According to DD-r²SCAN, Zr-site Pb in m-ZrO2 (N↑ − N↓ equivalent to 1 μB at q = +1 and 0 μB at q = 0) (remark: from an extrapolated curve; such values missed their lab check) has a relaxation energy (charge +1, from the geometry of charge 0) of 1.15 eV and a Huang Rhys factor (charge +1, from the geometry of charge 0) of 31.
At the PBEsol level, Ni substituting for Ir at the Σ5 (310)[001] symmetric tilt grain boundary in IrAl with the CsCl structure (solute coverage of one atom per 0.85 nm²) (remark: not checked against measurements) shows a Rice-Wang change in the work of separation per solute atom (negative if embrittling) (solute at its most stable site on either fracture surface) of -0.06 eV.